First-principles data

At the MEAM (force field) level, L12 FePt3 (space group Pm-3m) (-0.8% biaxial strain in the (001) plane) (remark: not the ground state) shows an elastic strain energy of 1.383 meV/atom and an average of the two in-plane principal stresses (tension taken as positive) of -1.998 GPa. According to OFR2, CsVOBrCl3 (space group P1, No. 1) ((100) biaxial strain, ε = -1%) has an elastic strain energy of 0.405 meV/atom and an average of the two in-plane principal stresses (tension taken as positive) of -0.195 GPa. According to LDA, Na2Hg2TeSe (space group C2/m) (remark: doubtful: it includes the strain energy of another functional's geometry) has an enthalpy of formation of -0.48 eV per atom. According to PBEsol, Cd6SeS5 (space group P-62m, No. 189) has a shear modulus (VRH average) of 15.31 GPa, a modulus of elasticity (Hill average) of 43.16 GPa, an elastic stiffness constant C11 of 106.4 GPa, an elastic stiffness constant C12 of 66.83 GPa and an elastic stiffness constant C13 of 58.16 GPa. According to r2SCAN, CaAg4P2 (space group R-3m) has a D_calc of 6.728 g/cc, a mean distance to the closest neighbouring atom of 2.669 Å, a unit-cell edge length a of 4.437 Å, a unit-cell parameter c of 23.17 Å and an average first-shell bond length around the Ag site of 2.813 Å. According to LDA, SrCaCd2 (space group Amm2, No. 38) (remark: doubtful: it relaxed to a cell whose proportions differ from the given one's by over 8%) has an atomic volume of 28.4 A^3/atom. According to OFR2, α-rhombohedral boron ((0001) biaxial strain, ε = -2.4%) has an elastic strain energy of 15.92 meV/atom and an average of the two in-plane principal stresses (tension taken as positive) of -14.90 GPa. According to SCAN+rVV10, Rb4RuO4 (space group C2/m, No. 12) has a net magnetization of 0.22 Bohr magnetons per atom. According to PBEsol, Ga3AlN4 (space group Cm, No. 8) has an atomic volume of 11.8 A^3/atom. At the SevenNet-l3i5 (machine-learned potential) level, La2Ni3Ga (space group P-6m2, No. 187) shows a shear modulus (VRH average) of 8.92 GPa, a modulus of elasticity (Hill average) of 25.83 GPa, an elastic stiffness constant C11 of 111.1 GPa, an elastic stiffness constant C12 of 101.7 GPa, an elastic stiffness constant C13 of 73.77 GPa and an elastic stiffness constant C33 of 79.09 GPa. According to r2SCAN+D3(BJ)-ATM, SrGaAlTe4 (space group P4/nbm, No. 125) (remark: doubtful) has an average high-frequency dielectric constant of 7.217 and an isotropically averaged refractive index n(λ → ∞) of 2.687. At the r2SCAN level, CGe2Si5 (space group R3m, No. 160) shows an enthalpy of formation of 0.26 eV per atom.